{"formula": "Fe2NiPdN", "sg": "P4/mmm, #123", "xc": "r²SCAN", "mean atoms-in-molecules (AIM) basin volume for Fe [Å3]": 9.9, "mean atoms-in-molecules (AIM) basin volume for Ni [Å3]": 10.4, "mean atoms-in-molecules (AIM) basin volume for Pd [Å3]": 17.6, "mean atoms-in-molecules (AIM) basin volume for N [Å3]": 8.4}
{"formula": "ScNbSnC", "sg": "P6_3mc, #186", "xc": "r²SCAN", "mean atoms-in-molecules (AIM) basin volume for Sc [Å3]": 10.7, "mean atoms-in-molecules (AIM) basin volume for Nb [Å3]": 14.3, "mean atoms-in-molecules (AIM) basin volume for Sn [Å3]": 27.3, "mean atoms-in-molecules (AIM) basin volume for C [Å3]": 14.2}
{"formula": "CaTiRh", "sg": "P4/nmm, #129", "xc": "r²SCAN", "mean atoms-in-molecules (AIM) basin volume for Ca [Å3]": 16.5, "mean atoms-in-molecules (AIM) basin volume for Ti [Å3]": 12.0, "mean atoms-in-molecules (AIM) basin volume for Rh [Å3]": 38.3}
{"formula": "Sr2Au3Al", "sg": "Fmmm, #69", "xc": "r²SCAN", "mean atoms-in-molecules (AIM) basin volume for Sr [Å3]": 19.4, "mean atoms-in-molecules (AIM) basin volume for Au [Å3]": 33.6, "mean atoms-in-molecules (AIM) basin volume for Al [Å3]": 14.7}
{"formula": "SrTa4S8", "sg": "C2/m, #12", "xc": "r²SCAN", "mean atoms-in-molecules (AIM) basin volume for Sr [Å3]": 21.0, "mean atoms-in-molecules (AIM) basin volume for Ta [Å3]": 12.7, "mean atoms-in-molecules (AIM) basin volume for S [Å3]": 27.5}
{"formula": "Y3Rh2Sn3", "sg": "Cmcm, #63", "xc": "r²SCAN", "mean atoms-in-molecules (AIM) basin volume for Y [Å3]": 16.7, "mean atoms-in-molecules (AIM) basin volume for Rh [Å3]": 25.6, "mean atoms-in-molecules (AIM) basin volume for Sn [Å3]": 27.8}
{"formula": "Sc2W4Ga3C3", "sg": "C2/c, #15", "xc": "r²SCAN", "mean atoms-in-molecules (AIM) basin volume for Sc [Å3]": 10.7, "mean atoms-in-molecules (AIM) basin volume for W [Å3]": 14.9, "mean atoms-in-molecules (AIM) basin volume for Ga [Å3]": 18.4, "mean atoms-in-molecules (AIM) basin volume for C [Å3]": 10.6}
{"formula": "Sc6MnSb2", "sg": "P-62m, #189", "xc": "r²SCAN", "mean atoms-in-molecules (AIM) basin volume for Sc [Å3]": 14.4, "mean atoms-in-molecules (AIM) basin volume for Mn [Å3]": 38.5, "mean atoms-in-molecules (AIM) basin volume for Sb [Å3]": 40.4}
{"formula": "Ba2GeS3F2", "sg": "Pnma, #62", "xc": "r²SCAN", "mean atoms-in-molecules (AIM) basin volume for Ba [Å3]": 24.5, "mean atoms-in-molecules (AIM) basin volume for Ge [Å3]": 13.2, "mean atoms-in-molecules (AIM) basin volume for S [Å3]": 30.8, "mean atoms-in-molecules (AIM) basin volume for F [Å3]": 14.9}
{"formula": "La5Mg2Sn", "sg": "I4/mmm, #139", "xc": "r²SCAN", "mean atoms-in-molecules (AIM) basin volume for La [Å3]": 31.6, "mean atoms-in-molecules (AIM) basin volume for Mg [Å3]": 28.6, "mean atoms-in-molecules (AIM) basin volume for Sn [Å3]": 43.8}
{"formula": "Mg3Si2", "sg": "C2/c, #15", "xc": "r²SCAN", "mean atoms-in-molecules (AIM) basin volume for Mg [Å3]": 6.9, "mean atoms-in-molecules (AIM) basin volume for Si [Å3]": 37.4}
{"formula": "C8H9Cl2NO4", "sg": "P-1, #2", "xc": "r²SCAN+rVV10", "mean atoms-in-molecules (AIM) basin volume for C [Å3]": 7.9, "mean atoms-in-molecules (AIM) basin volume for H [Å3]": 4.8, "mean atoms-in-molecules (AIM) basin volume for O [Å3]": 16.3, "mean atoms-in-molecules (AIM) basin volume for N [Å3]": 12.7, "mean atoms-in-molecules (AIM) basin volume for Cl [Å3]": 28.5}
{"formula": "manganese gallate", "sg": "I-4, #82", "xc": "r²SCAN+U", "mean atoms-in-molecules (AIM) basin volume for Mn [Å3]": 12.6, "mean atoms-in-molecules (AIM) basin volume for Ga [Å3]": 8.8, "mean atoms-in-molecules (AIM) basin volume for O [Å3]": 16.2}
{"formula": "NaTlBe2F6", "sg": "C2/c, #15", "xc": "r²SCAN", "mean atoms-in-molecules (AIM) basin volume for Na [Å3]": 8.2, "mean atoms-in-molecules (AIM) basin volume for Tl [Å3]": 26.8, "mean atoms-in-molecules (AIM) basin volume for Be [Å3]": 1.3, "mean atoms-in-molecules (AIM) basin volume for F [Å3]": 15.4}
{"formula": "C7H10O5", "sg": "P21", "xc": "r²SCAN+rVV10", "mean atoms-in-molecules (AIM) basin volume for C [Å3]": 6.6, "mean atoms-in-molecules (AIM) basin volume for H [Å3]": 5.1, "mean atoms-in-molecules (AIM) basin volume for O [Å3]": 15.0}
{"formula": "Ba2MnTiS6", "sg": "R-3m, #166", "xc": "r²SCAN", "mean atoms-in-molecules (AIM) basin volume for Ba [Å3]": 26.0, "mean atoms-in-molecules (AIM) basin volume for Mn [Å3]": 9.0, "mean atoms-in-molecules (AIM) basin volume for Ti [Å3]": 8.8, "mean atoms-in-molecules (AIM) basin volume for S [Å3]": 25.8}
{"formula": "Zr2PdGa3", "sg": "Cm, #8", "xc": "r²SCAN", "mean atoms-in-molecules (AIM) basin volume for Zr [Å3]": 15.5, "mean atoms-in-molecules (AIM) basin volume for Pd [Å3]": 20.6, "mean atoms-in-molecules (AIM) basin volume for Ga [Å3]": 17.8}
{"formula": "MgMn2Pt9", "sg": "P4/mmm, #123", "xc": "r²SCAN", "mean atoms-in-molecules (AIM) basin volume for Mg [Å3]": 4.9, "mean atoms-in-molecules (AIM) basin volume for Mn [Å3]": 9.5, "mean atoms-in-molecules (AIM) basin volume for Pt [Å3]": 17.3}
{"formula": "Sc4PdCuGa2", "sg": "R-3m, #166", "xc": "r²SCAN", "mean atoms-in-molecules (AIM) basin volume for Sc [Å3]": 11.6, "mean atoms-in-molecules (AIM) basin volume for Pd [Å3]": 26.1, "mean atoms-in-molecules (AIM) basin volume for Cu [Å3]": 21.9, "mean atoms-in-molecules (AIM) basin volume for Ga [Å3]": 25.4}
{"formula": "Pd14PtZn", "sg": "Amm2, #38", "xc": "r²SCAN", "mean atoms-in-molecules (AIM) basin volume for Pd [Å3]": 15.0, "mean atoms-in-molecules (AIM) basin volume for Pt [Å3]": 17.2, "mean atoms-in-molecules (AIM) basin volume for Zn [Å3]": 10.9}
{"formula": "YTi2Ru3", "sg": "P4/mmm, #123", "xc": "r²SCAN", "mean atoms-in-molecules (AIM) basin volume for Y [Å3]": 13.9, "mean atoms-in-molecules (AIM) basin volume for Ti [Å3]": 9.4, "mean atoms-in-molecules (AIM) basin volume for Ru [Å3]": 21.2}
{"formula": "rock salt americium mononitride", "xc": "r²SCAN", "mean atoms-in-molecules (AIM) basin volume for Am [Å3]": 18.0, "mean atoms-in-molecules (AIM) basin volume for N [Å3]": 13.3}
{"formula": "CaY2Au", "sg": "Cmcm, #63", "xc": "r²SCAN", "mean atoms-in-molecules (AIM) basin volume for Ca [Å3]": 17.3, "mean atoms-in-molecules (AIM) basin volume for Y [Å3]": 30.0, "mean atoms-in-molecules (AIM) basin volume for Au [Å3]": 42.8}
{"formula": "Y2AuSn", "sg": "Amm2, #38", "xc": "r²SCAN", "mean atoms-in-molecules (AIM) basin volume for Y [Å3]": 17.1, "mean atoms-in-molecules (AIM) basin volume for Au [Å3]": 34.6, "mean atoms-in-molecules (AIM) basin volume for Sn [Å3]": 35.4}